DFT results

PBEsol ΔSCF on r2SCAN+rVV10 geometries predicts that a surface Cu atom (bonded to O, and to O of the adsorbate; 0.6 Å below the adsorbate-free surface's top heavy atom) beside intact adsorbed iPrOH on bare Cu2O(111) (coverage 0.81 per nm²) (remark: its lab check passed, but had no case like this; another termination may be more stable; the surface is metastable, as it has a lower form; includes a rearrangement of the slab; less sure for a transition metal in a compound) has a Cu 2p3/2 binding energy shift relative to the substrate peak of 0.27 eV.